At the r²SCAN+rVV10 with independent particles and HSE06's gap, at 589 nm level, PdSeO3 (space group C2/m) (gap: HSE06, wavelength: 589, thickness: 500) shows an index of refraction at λ = 589 nm (if hν is below the direct bandgap) of 2.27 and a birefringence Δn at 589 nm for a photon energy below the direct gap of 0.347. According to r²SCAN+rVV10, the (100) facet of Bi5Ta3O15 (space group Pnc2) (remark: a learned potential puts a cut that couldn't be used 0.24 J/m² lower; the crystal distorts in a learned potential) has a CBM depth below vacuum (semi-local functional) of 1.94 eV and a semilocal IP of 3.79 eV.